DFT results

the lithium terbium selenide LiTbSe2 [R-3m, No. 166] was studied in DFT-r2SCAN (remark: 4f moments left out), where its magnetization M equals 0.00 μB per atom.

Within DFT-HSE06, Ag2CdSiSe2S2 [C2, No. 5] is found to have a lowest formation energy of an AB + BA antisite defect pair of 0.22 eV.

intermetallic PrAgAl [Pnma, No. 62] was studied in DFT-r2SCAN, where its heat of formation equals -0.40 eV atom⁻¹.

AgPbSbS3 [P21/c] was studied in DFT-r2SCAN, where its shear modulus equals 13 GPa and its E equals 33 GPa.

The (001) surface of LaSb [P4/mmm] was studied in r2SCAN+rVV10, where its WF equals 3.96 eV.

Al2Te2Se [Cc] was studied in the study of doping limits (r2SCAN+rVV10, against HSE06's band edges), where its p-type doping limit relative to the valence band maximum equals 0.38 eV.

Within DFT-PBEsol, α-Hf is found to have a heat of formation of 0.00 eV atom⁻¹.

Within DFT-r2SCAN, the zirconium antimonide Zr3Sb [I-4, No. 82] is found to have a K0 of 110 GPa.

Within DFT-PBEsol, intermetallic Ti3PdZn2 [P4mm, No. 99] is found to have a heat of formation of -0.34 eV atom⁻¹.

Within r2SCAN+D4, As2O3 [P21] is found to have a crystallographic density Dx of 4.08 g/cm^3 and an energy relative to competing phases of 6 meV per atom. As measured, As2O3 (phase not stated) has a density of 3870 kg/m³.

The (001) surface of ZrMoN [P4/nmm] (slab: large) was studied in RPBE, where its DFT-RPBE adsorption energy E_ads of N equals 1.48 eV.

Within DFT-r2SCAN, the (10-1) surface plane of Ti6CN5 [C2/m, No. 12] is found to have a WF of 2.94 eV.

In5As3S3 [Cm, No. 8] was studied in r2SCAN+rVV10, where its volume per atom equals 27.4 Å3/atom.

The (110) surface plane of intermetallic LaNi4Pt [F-43m, No. 216] was studied in DFT-r2SCAN (remark: on (110), O next to La and Ni, H to La and Pt), where its energy barrier for H2O dissociation from the molecularly adsorbed state (r²SCAN) equals 0.05 eV and its energy of the H2O dissociation transition state with the r2SCAN functional equals -0.752 eV.

vanthoffite-type Na6Fe(SO4)4 was studied in a learned potential, on slabs that it relaxed and DFT didn't, where its mean surface energy γ of the equilibrium morphology (slabs relaxed by ML force field, not by DFT) equals 0.48 J m-2, its fractional contribution of the dominant facet family to the Wulff surface area, using MLFF-relaxed rather than DFT-relaxed slabs equals 49 %, its Wulff shape flatness (MLIP-relaxed slabs, no DFT relaxation) equals 1.24, its Wulff shape elongation (MLIP-relaxed slabs, no DFT relaxation) equals 1.11 and its equilibrium morphology sphericity (slabs optimised by ML potential, not by DFT) equals 0.913.

CsTmSiS4 [P2_12_12_1, No. 19] was studied in DFT-HSE06 (remark: 4f levels left out), where its theoretical electronic band gap equals 4.05 eV.

InPF6 [R-3m, No. 166] was studied in DFT-r2SCAN, where its crystallographic density Dx equals 3.59 g/cm^3, its energy relative to competing phases equals 34 meV per atom and its cohesive energy equals 4.01 eV atom⁻¹.

the titanium telluride TiTe5 [Cmcm, No. 63] (scheme: MBD-FI, parts: layers) was studied in HSE06+TS (on r2SCAN+rVV10's structures), where its exfoliation energy from HSE06 with the Tkatchenko–Scheffler correction equals 19.1 meV/Å^2.

the barium mercury iodide Ba2HgI6 [P2_1/c, No. 14] was studied in DFT-HSE06, where its theoretical minimum direct band gap equals 2.61 eV.

Within r2SCAN+rVV10, Tb6HgSe4 [C2/m] is found to have a heat of formation of -1.58 eV atom⁻¹.

Within DFT-HSE06, Ba8SrAu4RuO16 [Cm, No. 8] is found to have a theoretical electronic band gap of 1.67 eV.

the vanadium iron silicide V2FeSi [Ama2, No. 40] was studied in DFT-r2SCAN, where its shear modulus equals 120 GPa and its E equals 293 GPa.

The (10-11) surface of La2Rh3Ga [R-3m] was studied in RPA, on RPBE's structures, where its CO adsorption energy E_ads calculated within the random-phase approximation (RPA) equals -2.01 eV.

BaLaAgSe3 [Cmcm] was studied in r2SCAN+rVV10, where its heat of formation equals -1.87 eV atom⁻¹.

hR24-WB3 was studied in DFT-r2SCAN, where its heat of formation equals -0.31 eV atom⁻¹.

Within r2SCAN+rVV10, Ba(N3)2 [P2_1/m, No. 11] is found to have a K0 of 42 GPa. Experimentally, it has a bulk modulus of 42 GPa.

Within r2SCAN+rVV10, a neutral gallium monovacancy in CuPt-ordered Ga0.5Al0.5As [R3m, No. 160] is found to have a net moment change per monovacancy (ΔM_vac) of 1.18 μB.

Within r2SCAN0, beta-Y2Si2O7 [C2/m] is found to have a magnetization M of 0.00 μB per atom.

Within DFT-r2SCAN, the strontium copper nitride Sr6Cu3N5 [P4_2mc, No. 105] is found to have a magnetization M of 0.00 μB per atom.

Within RPBE, the (104) surface plane of intermetallic Fe3CoAl4 [P4/mmm, No. 123] is found to have a DFT-RPBE adsorption energy E_ads of O of -1.107 eV.

Within DFT-r2SCAN, the dysprosium cobalt germanide DyCo2Ge2 [I4/mmm, No. 139] (remark: 4f moments left out) is found to have a highest magnetic moment on any atom of 0.90 μB, a μ0M of 0.00 T, a magnitude of the spin polarization at the Fermi level of 0.00 % and an energy of the lowest non-ferromagnetic order relative to the ferromagnetic state of -28 meV per magnetic atom.

Within DFT-r2SCAN, a carbon interstitial defect in barium hafnium oxide Ba2Hf3O8 [C2/m, No. 12] is found to have a total magnetic moment of the cell with one extra C atom relative to the pristine cell of 2 μB.